DFT results

Crystal & Symmetry & Case & Functional & Result \\
\hline
monoclinic Li$_{2}$CeNdSe$_{4}$ & #10 & - & r2SCAN+rVV10 & electron mass (at 9° from [101]) 0.54 m_e; electron mass (across that direction) 0.53 m_e \\
Sc2Ti3Zn2 & R3m & - & r²SCAN & bulk modulus 90 GPa \\
orthorhombic Li$_{5}$Ba$_{2}$As$_{3}$ & #36 & - & r²SCAN & volume 23.8 Å³/atom \\
tetragonal LiMgInF$_{6}$ & #102 & - & r2SCAN + spin-orbit coupling & valence spin splitting 0.00 meV; conduction spin splitting 0.00 meV \\
FeSn2O2Cl2 & C2/m & - & r2SCAN+U+rVV10 shifted to the HSE06 gap & refractive index at long wavelengths 2.23; electronic permittivity 4.97; refractive index at 589 nm 2.35; birefringence at long wavelengths 0.182; birefringence at 589 nm 0.249; Abbe number 12 \\
C14H11DyN2O11 & P-1 & - & r2SCAN+rVV10 & nearest neighbours (H–O) 0.97 Å; nearest neighbours (H–C) 1.08 Å; nearest neighbours (C–O) 1.22 Å; nearest neighbours (N–C) 1.33 Å; nearest neighbours (C–C) 1.38 Å; nearest neighbours (Dy–O) 2.34 Å \\
trigonal HfTiSbP & #164 & 121Sb Mössbauer spectrum & r²SCAN & isomer shift against InSb (Sb) 1.22 mm/s; quadrupole coupling (Sb) 2.38 mm/s; field gradient Vzz (Sb) -5.43 ×10²¹ V/m²; field gradient's asymmetry (Sb) 0.00 \\
hexagonal UCo$_{6}$Ge$_{6}$ & #191 & - & r²SCAN & site moments (U) 1.86 μB; site moments (Co) 0.09 μB \\
BaSrAuZn & F-43m & - & r²SCAN & mean Bader basin volume (Ba) 28.3 Å³; mean Bader basin volume (Sr) 21.7 Å³; mean Bader basin volume (Au) 39.4 Å³; mean Bader basin volume (Zn) 32.9 Å³ \\
Rb4(O2)3 & Fdd2 & - & HSE06 & sizes of the largest moments within atomic spheres (O) 0.27 μB \\
monoclinic Zr$_{2}$PtGe & #11 & - & r²SCAN & field gradient Vzz (Ge) -2.57 ×10²¹ V/m²; field gradient's asymmetry (Ge) 0.30; quadrupole coupling size (Ge) 12.2 MHz; highest NQR line (Ge) 2.02 MHz \\
trigonal Ba$_{3}$ScTi$_{2}$O$_{8}$ & #164 & - & HSE06 & sizes of the largest moments within atomic spheres (Ti) 0.25 μB; sizes of the largest moments within atomic spheres (Sc) 0.11 μB \\